Calculated properties

Compound & Symmetry & Functional & Mean bond length at the Ti site for 12-fold coordination [angstrom] \\
\hline
TiNbAl6 & Cmmm & PBEsol & 2.812 \\